Compound; Case; Theory; Remark; Result
amorphous SiO2 with 4.1 OH per nm²; "reaction Ru(cymene)(chd) → Ru(cymene)* + chd (with further changes of bonds; Ru(cymene)(chd) = (1,3-cyclohexadiene)(p-cymene)ruthenium), 1.45 nm² cell"; rev-vdW-DF2//r2SCAN+rVV10; "r2SCAN+rVV10 missed its lab check on barriers; a lower path may exist; one patch of a glass that a learned potential made; other bonds change too; the products lie above the transition state; the saddle may be that of another motion; the slab has a lower form"; "activation barrier (from the adsorbed state) 1.67 eV; transition-state energy (relative to the separated reactants) 0.55 eV"
Si(111), with one H on each top Si atom; etch step (*Si)3SiH + HBr(g) → (*Si)2SiHBr + *SiH (HBr breaking the Si-Si back bond), 1.15 nm² cell; ωB97M-V//r2SCAN+rVV10; r2SCAN+rVV10 missed its lab check on barriers; "activation barrier (from the adsorbed state) 1.74 eV; transition-state energy (relative to the separated reactants) 1.61 eV; reverse barrier 1.73 eV; overall barrier (largest rise from any state to a later one) 1.74 eV"
amorphous Si3N4 with 4.3×10¹⁴ cm⁻² NH2 and 4.3×10¹⁴ cm⁻² NH; "reaction C2H3O2* + H* → AcOH at a full inhibitor layer of acetic acid (bound by AcOH + NH2* → C2H3O2* + NH3; 4.3 per nm²), 1.16 nm² cell"; HSE06-D3(BJ)//r2SCAN+rVV10; "r2SCAN+rVV10 missed its lab check on layers' densities and losses; a higher saddle may lie on the way; its edge-sharing tetrahedra may be unusually reactive; one patch of a glass that a learned potential made; the saddle may be that of another motion; the slab has a lower form"; activation barrier 2.16 eV
hydrogen-terminated (100) surface of Si0.5Ge0.5 (2×1 reconstruction, one H per dimer atom); reaction Si-H* + GaMe3 → Si-GaMe2* + CH4 (ligand exchange on a hydrogen-ended surface), 1.22 nm² cell; ωB97M-V//r2SCAN+rVV10; "not checked against measurements; one random arrangement of the alloy"; "activation barrier (from the adsorbed state) 1.40 eV; transition-state energy (relative to the separated reactants) 0.87 eV; reverse barrier (from the adsorbed products) 1.96 eV; overall barrier (largest rise from any state to a later one, desorption included) 1.40 eV"